Calculated properties

tetragonal TiZnAl2 (I-4m2) by r2SCAN meta-GGA (remark: the magnetic order is undecided) -> magnetic moment per atom 0.00 μ_B/atom
orthorhombic BiMoSbO6 (Pca21) by r2SCAN meta-GGA -> density 6.89 g/cm3, E_hull (compound itself excluded from the hull) 10 meV per atom, cohesive energy Ec 4.78 eV/atom